First-principles data

## 4H-SiC (P63mc), Al on Si's site next to Al on Si's site, 4H polytype, charge -1, spin 1/2, on the hexagonal site of Si and the hexagonal site of Si, about Cs symmetry, nucleus: Si with 4 C at 1.85 to 1.90 Å, 3.57 Å from the atom with the most spin, mean of 4 alike
hybrid DFT (HSE06) results
remark: the isotropic part lacks core polarization
principal ²⁹Si hyperfine value (smallest in size): 9.04 MHz
principal ²⁹Si hyperfine value (middle in size): 9.27 MHz
principal ²⁹Si hyperfine value (largest in size): 9.59 MHz

## diamond cubic Si (#227), complex of a substitutional In impurity and a Cr interstitial, charge 0, spin 5/2, about C3v symmetry, nucleus: Si with 4 Si at 2.35 to 2.36 Å, 4.5 Å from the atom with the most spin, mean of 3 alike
hybrid DFT (HSE06) results
remark: the isotropic part lacks core polarization
principal ²⁹Si hyperfine value (smallest in size): -2.16 MHz
principal ²⁹Si hyperfine value (middle in size): -2.28 MHz
principal ²⁹Si hyperfine value (largest in size): -2.76 MHz